PBEsol run on CuAuGa2S4 in I-4 finished: mean atomic volume = 19.5 Å³ per atom
PET-OMat-S (machine-learned potential) run on Zn4Se3Te in Pmm2 finished: mean atomic volume = 25.0 Å³ per atom
PBEsol run on BaHIS in P63mc finished: me* = 0.72 m_0
LDA run on paramontroseite vanadium(IV) oxide, biaxially strained by +1% in the (001) plane finished: DOS near EF (about ±0.4 eV) = 0.563 states/eV per atom, degree of spin polarisation around EF = 86.61 %, largest local magnetic moment (spin contribution) = 1.127 μ_B
B3PW91 run on BaCa2O2SrTe2 in P3m1, biaxially strained by +1.2% in the (0001) plane finished: calculated minimum direct energy gap = 3.303 eV
PBEsol run on NbO6ScSr2 in Fm-3m finished: me* = 0.57 m_0
PBEsol run on CaGe4O9 in C2, biaxially strained by +0.5% in the (010) plane finished: frequency of the lowest Γ-point optical mode (negative values denote imaginary frequencies) = 91.17 cm⁻¹, one-third of the trace of the high-frequency dielectric tensor = 3.600, long-wavelength index of refraction (isotropic average) = 1.897
r2SCAN run on Rh4AgLi in Pmmm finished: longest Li–X distance (X = first-shell neighbor) = 2.722 Å